Simulation summary

When the band of the Si-O stretch of OH bonded to Si (2 modes per cell) at the reacting site before the step O-Ru(C5H5)* + H2O → O-Ru(OH)* + CpH (earlier: RuCp2 binds at O-H and loses Cp as CpH) on α-cristobalite SiO2(101) with 4.9 single silanols per nm² (1.6 nm² cell) is calculated with rev-vdW-DF2 (remark: such values missed their lab check in r2SCAN+rVV10), the harmonic band position averaged over modes with intensities as weights is 891 cm⁻¹.
We ran transition-state theory on PBEsol with r2SCAN+rVV10's prefactor on As_1 on clean GaAs(110) (remark: the same calculation in r2SCAN+rVV10 missed its lab check on barriers; a lower route may have been missed) and found that its k_hop,2 per path, second-easiest direction (T = 25 °C) is 2.2e-05 s⁻¹, its k_hop,2 per path, second-easiest direction (T = 100 °C) is 0.067 s⁻¹, its k_hop,2 per path, second-easiest direction (T = 250 °C) is 630 s⁻¹ and its k_hop,2 per path, second-easiest direction (T = 400 °C) is 100000 s⁻¹.
When an ordered monolayer of the carboxylic acid C13H23F3O2 (R-COOH → RCOO* + H*, R = 12,12,12-trifluorododecyl, H* on a surface anion) on bare AlN(10-10) is calculated with rev-vdW-DF2 (remark: this kind of calculation missed its lab check), the surface coverage that minimizes the energy per molecule (out of 2.59, 3.24 and 4.32) is 3.24 molecules/nm².
When a free-standing 0.56 nm diameter [110] nanowire of platinum dialuminide (No. 225) (6 atoms/cell, cell formula Al4Pt2) is calculated with r²SCAN (remark: not checked against measurements; partly reconstructed from the ideal cut), the E − E_bulk per atom at 0 K is 1.371 eV atom⁻¹ and the surface excess energy based on nominal area at 0 K is 1.80 J/m2.
We ran r2SCAN ΔSCF on r2SCAN+rVV10 geometries on a surface O atom (bonded to 3 Hf, and to Ti of the adsorbate; 1.1 Å below the adsorbate-free surface's top heavy atom) beside the adsorbed product of the step O-H* + O-Ti(OiPr)3* → (O)2Ti(OiPr)2* + iPrOH (earlier: Ti(OiPr)4 binds at O-H and loses OiPr as iPrOH) on hydroxyl-covered monoclinic HfO2(-111) with OH densities of 2.3 nm⁻² (terminal) and 2.3 nm⁻² (bridging) (surface coverage 0.76 nm⁻²) (remark: its lab check passed, but had no case like this; the product may have lower forms) and found that its O 1s BE (vs. E_vac of the adsorbate-free surface, one-point calibration to experiment) is 535.18 eV, its XPS chemical shift of O 1s from the substrate component is -0.02 eV, its O 1s initial-state shift vs. the substrate line is 0.05 eV and its final-state contribution to the O 1s core-level shift relative to the substrate peak is -0.07 eV.
When an O atom (bonded to 2 In and 2 Zn; 2.70 Å from the defect) at an O vacancy holding one H (charge -1; as H on metal; the missing O was bonded to 2 In and 2 Zn; nearest metals In at 1.7 Å, In at 2.1 Å, Zn at 2.3 Å, Zn at 2.3 Å and In at 3.2 Å) in amorphous phase of In-Ga-Zn-O with 4:2:3 cation stoichiometry is calculated with r²SCAN (remark: such values missed their lab check; a learned potential made the glass; metals trap two of the electrons, and in HSE06 such forms are almost never as stable as charge +1), the NQCC C_Q for ¹⁷O is 2.72 MHz and the EFG tensor asymmetry is 0.65.
We ran HSE06 on r2SCAN geometries on BAs (F-43m) with Zn on 1.56% of the B sites (5.7×10²⁰ cm⁻³) (periodic array of neutral dopants, at the undoped r2SCAN lattice, no spin-orbit coupling) (remark: not checked against measurements) and found that its EV − EF is 0.231 eV and its EC − EF is 1.894 eV.
When the P_{N}–Ge_{Ga} pair in wurtzite gallium nitride (No. 186) (charge +1, Cs symmetry, local vibrational mode: the highest of 3, mainly a stretch of Ge-P, in a phonon gap) is calculated with HSE06 at r2SCAN's lattice (remark: its lab check passed, but had no case like this), the ν_harm is 503 cm⁻¹.
When the etch step HBr(g) → Br (on 1 Ga) + H (on 1 P) (HBr splitting its H-Br bond, starting over Ga and P) on clean GaP(110) surface (surface unit cell of 1.25 nm²) is calculated with ωB97M-V//r2SCAN+rVV10 (remark: not checked against measurements), the binding energy of the reactant on the surface before reaction (negative if bound) is -0.44 eV, the reaction energy referenced to the separated reactants is -1.51 eV and the reaction energy ΔE for the same dissociation step (most stable product found relative to the isolated reactants, possibly bonded differently than in the equation) is -1.74 eV.
We ran LC-ωPBE-D3(BJ)/SMD//B3LYP-D4 on the aqueous cleavage of the Si-N bond of Si(OPO(OH)2)(OH)2-NHSiH3 (a cluster model of nitride in phosphoric acid) by HO2⁻ (keeping its O-O bond) (3 further explicit waters, etchant at 1 mol/L, associative path) (remark: this method missed its lab check; ωB97M-V's Si-N barriers are far below those from measured etch rates) and found that its Gibbs free energy of activation ΔG‡ at 25 °C for the greatest climb from the reactants or any previously reached minimum is 51.7 kJ mol⁻¹ and its log10 of the Eyring rate constant per bond (s⁻¹) at 25 °C and 1 M etchant is 3.7.
When the N_{O}–Fe_{Ga} pair in β-gallium(III) oxide (+1 charge state, total spin 5/2, 6-fold coordinated Ga site (mean Ga–O distance 2.00 Å) and 3-fold coordinated O site (mean O–Ga distance 1.87 Å), approximate point group Cs) is calculated with r2SCAN on HSE06 geometries, the summed spin population Σρ(Fe) is 4.16 electrons, the summed spin population Σρ(Ga) is 0.04 electrons, the summed spin population Σρ(N) is 0.12 electrons and the summed spin population Σρ(O) is 0.68 electrons.
When C on O's site next to La on Al's site in alpha-Al2O3 (R-3c) (charge -1, spin 1/2, about C1 symmetry, nucleus: Al with 5 O at 1.84 to 2.07 Å and 1 C at 1.91 Å, 1.91 Å from the atom with the most spin) is calculated with PBEsol on HSE06 geometries (remark: the isotropic part lacks core polarization), the ²⁷Al isotropic hyperfine coupling constant is -35.5 MHz and the axial part b of the aluminum-27 hyperfine interaction (A∥ = A_iso + 2b) is 2.24 MHz.
When the Hf_{Zr}–F_{O} pair in monoclinic zirconium dioxide (charge state 0, total spin 1/2, O site with CN = 3 (avg. O–Zr 2.09 Å), point group ≈ C1) is calculated with r2SCAN on HSE06 geometries, the summed spin population Σρ(F) is 0.04 electrons, the summed spin population Σρ(Hf) is 0.00 electrons, the summed spin population Σρ(O) is 0.26 electrons and the summed spin population Σρ(Zr) is 0.70 electrons.
When Ge_{C} in titanium carbide (No. 225) is calculated with r²SCAN (remark: not checked against measurements), the solution energy of Ge relative to bulk Ge and diamond is 3.76 eV.
We ran PBEsol on diffusion of the pair of substitutional Al and a vacancy on Si sites in bulk fluorite NiSi2 (remark: not checked against measurements) and found that its Em is 1.31 eV.
We ran r²SCAN on the Mn-Mn pair (Mn on Cu's site) in copper (No. 225) (supercell of 108 sites, pair 3.55 Å apart on sites 3.57 Å apart with 4 host neighbours in common, moments aligned parallel) and found that its change in relaxation volume upon pair formation is -0.2 Å³, its largest shift in position of any host atom is 0.05 Å, its Bader charge on Mn is 0.72 e, its closest Mn-Cu contact is 2.55 Å and its Mn off-site displacement is 0.01 Å.
When one additional Ar atom incorporated in an amorphous TiSi matrix (in one cell, at the highest saddle of the easiest endless path, with nearby atoms Ti 2.34, Ti 2.40, Ti 2.45, Si 2.68 Å away, without zero-point energy) is calculated with r²SCAN (remark: not checked against measurements; the chain of hops may not join up in DFT; for H in metallic glasses such barriers are mostly above the measured ones; a learned potential made the glass), the EP per atom, from Ar gas is 7.04 eV.
When 2H-phase MoS2 (P63/mmc) with 4.17% Os-for-Mo substitution (dopant concentration 7.7×10²⁰ cm⁻³) (bulk vdW solid, neutral dopant array, undoped-host lattice parameters from r2SCAN+rVV10, site point group mm2, SOC off) is calculated with HSE06 on r2SCAN+rVV10 geometries (remark: not checked against measurements; the valence band edge is ill-defined), the dopant-induced energy shift of the lowest-lying state split from the valence-band edge is -0.102 eV, the spectral weight of the lowest VBM-derived level is 76 %, the shift of the second-lowest VBM sublevel (doped − undoped) is 0.133 eV and the weight of the second-lowest split VBM level in the spectral function is 21 %.
When an O atom (bonded to 1 In, 2 Ga and 1 Zn; 3.80 Å from the defect) at interstitial H (charge +1; as a hydroxyl; nearest metals Ga at 2.2 Å, Ga at 2.4 Å, Zn at 2.5 Å, In at 3.0 Å and In at 3.0 Å) in amorphous phase of In-Ga-Zn-O with 3:2:1 cation stoichiometry is calculated with HSE06 on r2SCAN geometries (remark: such values missed their lab check; a learned potential made the glass), the NQCC C_Q for ¹⁷O is 1.19 MHz.
When Ti_Si at the CoSi2(111)/Ru(0001) coincidence interface (Si-terminated CoSi2) (one solute atom per 0.86 nm², with Ru strained 2% and 2% to fit a 7:13 surface-cell match at 5.2° rotation) is calculated with PBEsol (remark: the same calculation in r2SCAN missed its lab check; an idealized interface, with no sites tried inside the Ru; the conductor would break within itself first), the change in Griffith work of interfacial separation per solute atom (Rice-Wang, negative if embrittling), solute on the CoSi2 fracture surface is 0.24 eV.
When an O atom (bonded to H and C) of intact adsorbed acetic acid on bare 4H-SiC(11-20) (surface coverage 0.93 nm⁻²) is calculated with r2SCAN ΔSCF on r2SCAN+rVV10 geometries (remark: not checked against measurements; at best metastable, as a reacted form is lower), the BE(O 1s) − BE(O 1s of O bonded to H and C in gaseous AcOH) is -2.25 eV, the initial-state O 1s binding-energy shift referenced to O with H and C neighbors in gas-phase AcOH is -0.08 eV and the screening part of the O 1s BE shift vs. the O with H and C neighbors in gaseous AcOH is -2.17 eV.
We ran LDA on cation-codoped polar orthorhombic HfO2 containing Ca (3.12% of cation sites) and Ta (6.25% of cation sites) (stress-free, one Hf29Ta2CaO64 SQS, homogeneous ferroelectric reversal, oxygen shifting across the cation planes via the Pbcm phase) (remark: not checked against measurements) and found that its polarization switching barrier is 161.1 meV per formula unit, its end-point energy difference of the switching path (final minus initial) at fixed dopant arrangement is 0.1 meV per formula unit and its spontaneous polarization Ps (half the switched charge along c) is 67.3 μC/cm².
When gaseous Fe(CO)4(PF3) (name: tetracarbonyl(trifluorophosphine)iron) is calculated with binary-encounter-Bethe (BEB) theory on G0W0 levels//ωB97X-D3(BJ) (remark: not checked against measurements), the total EI cross section (70 eV) is 20.1 Å², the total EI cross section (100 eV) is 21.1 Å², the total EI cross section (200 eV) is 18.9 Å², the total EI cross section (500 eV) is 12.3 Å² and the total EI cross section (1000 eV) is 7.79 Å².
When the reaction Si-Si + H2S → Si-SH + H-Si of one molecule with one Si-Si bond in hydrogenated amorphous silicon carbide (SiC:H) with 42% H (modelled as Si40C44H60) (at one 2.39 Å bond picked for a low product, with the attacked Si bonded to 2 C and 2 Si, and the leaving Si to 1 H, 2 C and 1 Si at angles of 98°, 116° and 116° to the bond) is calculated with rev-vdW-DF2 on r2SCAN+rVV10 geometries (remark: the same calculation in r2SCAN+rVV10 missed its lab check on reaction energies; the glass is a bond-switching model), the E(product) − E(empty glass) − E(free molecule) is 0.04 eV.